Computed values

rhombohedral W3Mo3Al2 intermetallic (R32, no. 155) / HSE / calculated E_gap: 0.00 eV